First-principles data

| Crystal | Case | Theory | Remark | Result |
|---|---|---|---|---|
| 4H-SiC (P63mc) with Tl on 1.56% of the C sites (7.6×10²⁰ cm⁻³) | periodic array of neutral dopants, site beside 4 Si (hexagonal), at the undoped r2SCAN lattice, site symmetry 3m, no spin-orbit coupling | TASK on r2SCAN geometries | not checked against measurements; another form is close in energy, and other methods may prefer it | calculated average position of the spin-majority impurity-derived gap band with respect to the valence band top 1.46 eV; calculated bottom of the majority-spin impurity band in the band gap, measured from the valence band maximum 1.25 eV; calculated top of the majority-spin in-gap impurity band relative to the VBM 1.78 eV; electron occupancy of the in-gap impurity band in the majority-spin channel 100 %; fraction of the majority-spin in-gap impurity band localized on Tl 32 %; projection of the spin-up (majority) in-gap impurity band onto the atoms adjacent to Tl 24 % |
| cubic BN (F-43m) with C at 6.25% of the B positions and a dopant density of 5.3 × 10²¹ /cm³ | ordered doping, neutral 3m-symmetry centers, lattice parameters constrained to undoped r2SCAN values, excluding spin-orbit coupling | TASK on r2SCAN geometries | not checked against measurements; the valence band edge is ill-defined | calculated average position of the spin-majority impurity-derived gap band with respect to the valence band top 3.62 eV; calculated bottom of the majority-spin impurity band in the band gap, measured from the valence band maximum 3.02 eV; calculated top of the majority-spin in-gap impurity band relative to the VBM 3.82 eV; electron occupancy of the in-gap impurity band in the majority-spin channel 100 %; fraction of the majority-spin in-gap impurity band localized on C 46 %; projection of the spin-up (majority) in-gap impurity band onto the atoms adjacent to C 32 % |